First-principles data

Formula; Symmetry; Case; Method; D(E) averaged from about 0.2 eV below to about 0.2 eV above EF [states/eV per atom]; Elastic strain energy [meV/atom]; Direction-averaged in-plane stress σip (positive for tension) [GPa]
LaLiCu₂Ni₂; No. 164; (101̄0)-plane biaxial strain: +2%, cell clamped out of plane; r2SCAN; 0.549; 6.079; 3.211